Computed values

GGA-PBEsol gives Al2GaIn2P5 in R3m, No. 160 (ε_[1-100] = +2.4%, uniaxial) (remark: doubtful) a relative permittivity ε_r (electronic contribution, averaged over directions) of 9.957 and a mean long-wavelength refractive index of 3.156.